Computed values

GaAlSb2 in P-4m2 / DFT (PBE) (remark: without LO-TO splitting) / top zone-centre optical mode 316 1/cm